Computed values

rev-vdW-DF2 run on TaH2(NH3)Cp2 adsorbed on N-terminated ε-TaN(10-11) finished: longest intra-adsorbate Ta-H bond length = 2.02 Å, Ta–N bond distance in the adsorbate = 2.33 Å